Computed values

With PBEsol on HSE06 geometries, we obtain for nitrogen incorporated on the oxygen sublattice adjacent to nitrogen incorporated on the oxygen sublattice in m-hafnium oxide (charge +2, spin 1, on the O site with 3 Hf at a mean 2.08 Å and the O site with 3 Hf at a mean 2.08 Å, about C1 symmetry, nucleus: Hf with 6 O at 2.03 to 2.27 Å and 1 N at 2.33 Å, 3.11 Å from the atom with the most spin, mean of 2 alike) (remark: the isotropic part lacks core polarization) an isotropic hyperfine coupling constant of ¹⁷⁷Hf of 35.8 MHz and a ¹⁷⁷Hf dipolar HFC A_dip (A∥ = A_iso + 2A_dip) of 3.43 MHz.